Simulation summary

Compound & Space group & Case & Theory & Remark & Result \\
\hline
cubic Al$_4$Sb$_3$As & P-43m & Li replacing Al (Li$_\text{Al}$), an ordered alloy & r2SCAN+rVV10 with HSE06 band edges & spin-orbit coupling matters here, and is left out & E(-/2-) - E$_{VBM}$ 0.61 eV; E$_{CBM}$ - E(-/2-) 0.81 eV \\
gas-phase protolysis Nb((CH3)3CN)(N(CH3)2)3 + CH3OH → Nb((CH3)3CN)(N(CH3)2)2(CH3O) + HN(CH3)2 & - & - & PBE0-D3(BJ)//ωB97X-D3(BJ) & the same calculation in ωB97M-V missed its lab check on transition metals' reaction enthalpies & H(products) − H(reactants) at 298 K -54.7 kJ/mol \\
wurtzite gallium nitride & - & Be-Sc pair (Be$_\text{Ga}$–Sc$_\text{Ga}$), net spin 1 μB at charge 0 and 0 μB at charge -1 & DD-r2SCAN & such values missed their lab check & classical (Franck-Condon) emission energy for radiative electron capture at charge 0 1.76 eV; vertical absorption energy for exciting a valence band electron to the defect at charge 0 1.93 eV \\
initially clean HfN(100) after adsorption of 1.2 F atoms per nm² & - & reaction F(g) → F(surface), 0.81 nm² cell & rev-vdW-DF2//r2SCAN+rVV10 & not checked against measurements & coverage-averaged reaction energy, 0 → this coverage -6.34 eV \\
tetragonal magnesium zinc selenide MgZnSe$_2$ & P-4m2 & Mn interstitial defect (Mn$_\text{i}$), an ordered alloy & r2SCAN+rVV10 & - & distance between Mn and its nearest neighbor Se in the +2 charge state 2.48 Å; distance between Mn and its nearest neighbor Se in the +1 charge state 2.44 Å; distance between Mn and its nearest neighbor Se in the 0 charge state 2.37 Å \\
gaseous ZnHF & - & name: fluorohydridozinc & binary-encounter-Bethe (BEB) theory on G0W0 levels//ωB97X-D3(BJ) & not checked against measurements & peak position of the electron-impact ionization cross section 112 eV \\
polar o-phase (Pca21) Hf$_{0.5}$Zr$_{0.5}$O$_2$ (001) film with 6 layers of metal ions and vacuum on both sides & - & polar axis c, Hf and Zr in alternate planes, 1×2 cell, with 2 × (OH⁻ added on the positive face and H⁺ added on the negative face), doped with 2 Sm for Hf and 1 O vacancy per 53 Å² cell, dopants in the outermost cation layer at the polarization's negative face & PBEsol on r2SCAN+rVV10 geometries & not checked against measurements; includes a lasting rearrangement of the host; sensitive to the arrangement of H & change in vacuum-level discontinuity on dopant incorporation (surface with positive polarization charge minus surface with negative polarization charge) -0.71 eV \\
the reaction Si2Cl6* → SiCl2SiCl3* + Cl* on Ni/Si-terminated NiSi(111) precovered with 1.9 acac per nm² & - & 1.54 nm² cell, acac: acetylacetonate & harmonic transition-state theory on RPBE//rev-vdW-DF2 & may be too fast, as any rise to the separated fragments isn't counted & log10 of the unblocked reaction probability per gas-surface encounter at 300 °C (no blocking by the layer) -21.5 \\
nitrogen vacancy near the interface of (0001)-oriented Al$_{0.25}$Ga$_{0.75}$N with Al$_2$O$_3$ & - & 3.5 Å into the Al0.25Ga0.75N from interface 2, the N face, (000-1), of Al0.25Ga0.75N against Al2O3, at a site bonded to 4 Ga & TASK & one site in one model; shallow levels aren't counted & lowest-energy charge state with the Fermi level at the Al$_{0.25}$Ga$_{0.75}$N valence band edge 3 e; stable defect charge state at E$_F$ = E$_C$ of Al$_{0.25}$Ga$_{0.75}$N -1 e \\
Rh(CH3COCHCOCH3)3 on the Al/Rh-terminated (110) facet of RhAl & - & acac: acetylacetonate & detailed balance with unit sticking on optB88-vdW//rev-vdW-DF2 & the same calculation in rev-vdW-DF2 missed its lab check on binding energies & log10 of the thermal desorption rate constant k$_{des}$ in s⁻¹ at 200 °C 5.3; log10 of the thermal desorption rate constant k$_{des}$ in s⁻¹ at 300 °C 8.3; log10 of the thermal desorption rate constant k$_{des}$ in s⁻¹ at 400 °C 10.4 \\
amorphous SiO$_2$ (OH/Si = 1/6, modeled as Si$_{36}$O$_{75}$H$_6$) & - & reaction Si-O + CH3OH → Si-OCH3 + H-O of one molecule with one Si-O bond, at one 1.61 Å bond picked for a low product, with the attacked Si bonded to 4 O, and the leaving O to 2 Si at an angle of 141° to the bond, before the molecule comes & r2SCAN+rVV10 & the glass is a bond-switching model & Bader charge on the attacked Si atom 3.27 e; partial charge (Bader) on the leaving O -1.64 e \\
the aqueous conversion of [Mo(C6H4O2)(OH)2(H2O)2] (distorted octahedral, triplet, ligand bound by 2 phenolic O) to [MoO(C6H4O2)(H2O)3] (octahedral, singlet, ligand bound by 2 phenolic O) & - & balanced by liquid water; ligand, in any protonation state: catecholate & r2SCAN-D4/SMD//B3LYP-D4 with no outer waters & not checked against measurements & ΔG° at 25 °C 45.3 kJ/mol \\